Computed values

| crystal | symmetry | system | theory | remark | result |
|---|---|---|---|---|---|
| the aqueous conversion of [In(HP2O7)(OH)(H2O)3]⁻ (octahedral, singlet, ligand bound by 2 phosphoryl O, protonated at phosphoryl O) to [In(H2P2O7)(OH)2(H2O)2]⁻ (octahedral, singlet, ligand bound by 2 phosphoryl O, protonated at phosphoryl O ×2) | - | balanced by liquid water; ligand, in any protonation state: pyrophosphate | ωB97M-V/SMD//B3LYP-D4 with no outer waters | not checked against measurements | standard ΔG at 25 °C 2.0 kJ mol⁻¹ |
| amorphous In-Ga-O with In:Ga = 1:1 | - | In atom (bonded to 5 O at 2.07 to 2.32 Å), defect-free, quenched sample 1 | HSE06 on r2SCAN geometries | such values missed their lab check, which had only other elements; a learned potential made the glass | indium-115 quadrupolar coupling C_Q 377 MHz |
| TaNi2Te3 | P21/m | r2SCAN structure, axes b < a < c | HSE06 + Boltzmann transport with a constant mean free path | not checked against measurements; without dispersion, so weakly bound layers or chains may lie too far apart | transverse orbital magnetoresistance ratio averaged over three axes for field times mean free path of 100 T nm 2.9 %; transverse orbital magnetoresistance ratio averaged over three axes for field times mean free path of 1000 T nm 72 %; longitudinal Lorentz-force magnetoresistance Δρ/ρ_0 (three-axis mean, B × mean free path = 100 T nm) 2.8 %; longitudinal Lorentz-force magnetoresistance Δρ/ρ_0 (three-axis mean, B × mean free path = 1000 T nm) 61 % |
| aq. HO2⁻ oxidation of GeH2(SiH3)-SiH3 (Ge-Si bond, cluster model for SiGe) | - | 2 further explicit waters, etchant at 1 mol/L, multistep oxidation | LC-ωPBE-D3(BJ)/SMD//B3LYP-D4 | this method missed its lab check; ωB97M-V's barriers for Ge and SiGe are far above those from measured etch rates | largest free energy barrier at 25 °C measured from the reactants or any preceding minimum 74.1 kJ mol⁻¹; log10 of the Eyring rate constant per bond (s⁻¹) at 25 °C and 1 M etchant -0.2 |